## AlB3In2P3Sb3 (P31m, #157)
PBEsol+D3 results
energy of mixing from InBPSb and AlBPSb in the P3m1 structure: -5.891 meV/atom